First-principles data

Task: estimate the r2SCAN meta-GGA result for the EuInPt$_{4}$(100) surface [F$\bar{4}$3m] (top layer a half-occupied layer of Eu, then 2 Pt).
Answer: specific surface energy 1.33 J/m^2

Task: estimate the r²SCAN with HSE06 band edges result for Mg on Ba's site in Ba3MgNb2O9 [P-3m1] (site 2d at 1/3 2/3 0.33, in the growth that favours it most) (remark: further charges may be stable).
Answer: energy of defect formation with the Fermi level at the gap centre 1.96 eV

Q: What does r²SCAN with HSE06 band edges give for $\mathrm{Hf_{Y}}$ in Hf$_{2}$O$_{5}$Se$_{2}$Y$_{2}$ [I4/mmm] (remark: further charges may be stable)?
A: The emission FWHM at 300 K for hole capture in charge state 0 is 0.45 eV.

Q: What does r2SCAN meta-GGA give for the $\mathrm{Ag_{Cd}}$-$\mathrm{P_{Te}}$ complex in cubic CdTe?
A: The lowest obtained energy ΔE$_{min}$ at 5.44 Å defect spacing and charge -2, measured from the closest-pair configuration is -0.25 eV.

Q: What does r2SCAN meta-GGA give for the (11-20) surface of BiZn2SbO6 [R3] (ending in O over 2 O and BiZn2Sb and, on the other side, ending in 2 O over O and BiZn2Sb)?
A: The averaged surface energy E$_{surf}$ is 0.99 J/m^2, the energy separation of unfilled surface states below the conduction-band bottom is 0.16 eV and the average of the principal surface stresses (mean of both faces, tension positive) is 1.7 N/m.

Task: estimate the r²SCAN+rVV10 with HSE06 band edges result for $\mathrm{Sc_{Mg}}$ in BrCl$_{3}$Mg$_{2}$ [R$\bar{3}$m] (crystallographic site 9e, x/a = 0.5, y/b = 0, z/c = 0).
Answer: number of unpaired electrons (q = +1) 0.00 and number of unpaired electrons (q = 0) 1

Task: estimate the r²SCAN with HSE06 band edges result for Se on Zn's site in Zn4Se3S [R3m] (site 3a at 0 0 0, in the growth that favours it most) (remark: further charges may be stable).
Answer: energy of formation for net charge +2 with the electron chemical potential at the VBM 1.23 eV, energy of formation for net charge +1 with the electron chemical potential at the VBM 1.40 eV, energy of formation for net charge 0 with the electron chemical potential at the VBM 1.95 eV, energy of formation for net charge -1 with the electron chemical potential at the VBM 3.68 eV and energy of formation for net charge -2 with the electron chemical potential at the VBM 5.33 eV

Q: What does r²SCAN+rVV10 with HSE06 band edges give for $\mathrm{Al_{Zn}}$ in In$_{2}$S$_{2}$Se$_{2}$Zn [P1] (growth conditions most conducive to defect formation)?
A: The energy of defect formation with the Fermi level at the gap centre is -0.03 eV.

Task: estimate the PBE0 result for the $\mathrm{Ta_{Hf}}$-$\mathrm{Y_{Zr}}$ complex in HfO$_{4}$Zr [Pc] (atomically ordered alloy) (remark: some electrons of Ta_Hf–Y_Zr(-5) may be the host's own; Ta_Hf–Y_Zr(-5) may not be converged; some electrons of Ta_Hf(-4) may be the host's own).
Answer: binding energy for ($\mathrm{Ta_{Hf}}$–$\mathrm{Y_{Zr}}$)$^{5-}$ from $\mathrm{Ta_{Hf}}^{4-}$ + $\mathrm{Y_{Zr}}^{-}$ (positive = bound) -0.37 eV

Q: What does r²SCAN+U give for quadruple perovskite CaCu3Mn4O12 [Im-3]?
A: The computed electronic band gap is 0.08 eV.

Q: What does r2SCAN meta-GGA give for an isolated Mn solute atom in CoRu$_{7}$ [P$\bar{6}$m2] (remark: it replaces Co)?
A: The solution energy at the solubility limit is -0.07 eV, the relaxation volume ΔV$_{rel}$ is 2.0 Å³ per solute atom and the solute magnetic moment is 2.9 Bohr magnetons.

Q: What does r²SCAN+U give for the (100) surface of CaMnF6 [Fm-3m] (ending in F over CaMnF4, from the bulk band edges)?
A: The ionization potential (IP) is 9.69 eV.